First-principles data

* the reaction Mo(CO)6* → Mo(CO)5* + CO* on Si-terminated tetragonal MoSi2(112) precovered with 15.7 Si per nm², 1.65 nm² cell: harmonic transition-state theory on optB88-vdW//rev-vdW-DF2 (remark: the same calculation in rev-vdW-DF2 missed its lab check on clean surfaces' barriers; the barrier may be far too high, as the path may not begin at the reactant's lowest pose; the surface itself rearranges; the layer rearranges into a lower form than its reference; the search may have missed a lower arrangement of the layer; the layer is metastable; the barrier may be far too high, as the top wasn't joined to the reactant; no saddle, as the path falls straight to the products) log10 of the reactive sticking probability at 300 °C 0.0
* the aqueous cleavage of the Si-N bond of SiF3-NHSiH3 (a cluster model of silicon nitride) by water (helped by HF), 3 further explicit waters, etchant at 1 mol/L, an alternative to the lowest path found, associative path: DLPNO-CCSD(T)/CBS//B3LYP-D4 plus ωB97M-V/SMD solvation (remark: this method missed its lab check; rough, as a constrained structure stands in for a saddle; ωB97M-V's Si-N barriers are far below those from measured etch rates) largest free energy barrier at 25 °C measured from the reactants or any preceding minimum 74.6 kJ mol⁻¹
* AlN (P63mc), cleavage on the (01-12) plane, wurtzite structure, a corrugated cut whose sides interlock by 0.61 Å, with N outermost on both sides: DFT (r2SCAN) (remark: this cut was chosen for its relaxed work, and a flat one may break fewer bonds) traction at a rigid opening displacement of 1.05 Å 52.8 GPa, traction at a rigid opening displacement of 1.4 Å 38.9 GPa, traction at a rigid opening displacement of 1.9 Å 12.3 GPa, traction at a rigid opening displacement of 2.6 Å 5.92 GPa, traction at a rigid opening displacement of 3.6 Å 1.89 GPa
* Mn at the (11-21)[1-100] symmetric tilt grain boundary in hcp Ru, one solute atom per 0.84 nm²: RPBE (remark: the same calculation in r2SCAN missed its lab check) segregation energy at the preferred site with respect to the substitutional position in bulk Ru (negative = exothermic) -0.28 eV
* gas-phase dissociative electron attachment e⁻ + CF3C≡CF → CF3CC⁻ + F, parent molecule: tetrafluoropropyne: B2GP-PLYP-D3(BJ)//ωB97X-D3(BJ) (remark: not checked against measurements) reaction threshold energy from thermochemistry at 0 K 1.61 eV
* an adlayer of atomic N on Si-terminated IrSi(011) (axes b < a < c), 1.57 nm² cell: rev-vdW-DF2 (remark: not checked against measurements) ΔE_f per adsorbate at 0.6 nm^-2 vs. N2(g), mean 0.71 eV
* amorphous InGaO_x (In/Ga = 2/1), Ga atom (bonded to 4 O; 3.28 Å from the defect) at an O vacancy holding two H (charge +2; as one H on metal and a hydroxyl; the missing O was bonded to 3 In and 1 Ga; nearest metals In at 2.1 Å, Ga at 2.1 Å, In at 2.4 Å, In at 2.6 Å and In at 3.3 Å): HSE06 on r2SCAN geometries (remark: such values missed their lab check; a learned potential made the glass) ⁷¹Ga quadrupolar coupling constant C_Q 17.5 MHz
* amorphous HfO2 on an amorphous Al2O3 substrate, O atom (bonded to 3 Al at 1.74 to 1.85 Å; 2.4 Å from the defect's centre; 3.0 Å into the amorphous Al2O3 from the interface) at an O vacancy (charge 0; 1.9 Å into the amorphous Al2O3 from the interface) in a stack: HSE06 ΔSCF (remark: atoms' shifts narrowly missed their lab check; one small model of the interface; the band offset between the layers probably has the wrong sign) O 1s BE shift (reference: mean peak position inside the amorphous HfO2, defect absent) 0.76 eV
* C2H5 adsorbed on the N termination of epsilon-TaN(10-11): rev-vdW-DF2 shortest C–Ta bond length between adsorbate and surface 2.31 angstrom, shortest H–Ta bond length between adsorbate and surface 2.05 angstrom, d_max(C-H) within the adsorbate 1.16 angstrom, length of the C–C bond in the adsorbed state 1.53 angstrom
* amorphous In-Ga-Zn oxide (In:Ga:Zn = 1:1:4), Zn atom (bonded to 5 O; to 4 O without the defect; 2.63 Å from the defect) at interstitial H (charge +1; as a hydroxyl; nearest metals Ga at 2.5 Å, Zn at 2.5 Å, Zn at 2.5 Å, Zn at 2.6 Å and Zn at 2.9 Å): HSE06 on r2SCAN geometries (remark: such values missed their lab check; a learned potential made the glass) electric quadrupole interaction constant C_Q(⁶⁷Zn) 19.1 MHz
* atomic Cl adsorbed on bare diamond(100), with symmetric dimers (2×1), surface coverage 0.99 /nm²: RPBE-D3//r2SCAN+rVV10 (remark: the same calculation in r2SCAN+rVV10 missed its lab check) ΔE_ads (negative means binding) -3.03 eV, adsorption energy relative to ½ Cl2 -1.74 eV
* bare Cu(111), reaction Hf(NO3)4 → HfN4O12* (with its ring open) at a full inhibitor layer of aniline (bound by aniline → C6H6N* + ½ H2; 5.4 per nm²), 1.48 nm² cell, gas at 10 Pa: transition-state theory on optB88-vdW//r2SCAN+rVV10 (remark: not checked against measurements; a surface atom is drawn up, over an unknown barrier; an unconfirmed saddle; its electronic state is in doubt; the product can fall back, so it assumes a further step that takes 1 s; with estimated vibrations) lg(r_net / s⁻¹) per site, competing pathways excluded, T = 150 °C -10.5, lg(r_net / s⁻¹) per site, competing pathways excluded, T = 250 °C -11.2, lg(r_net / s⁻¹) per site, competing pathways excluded, T = 350 °C -11.6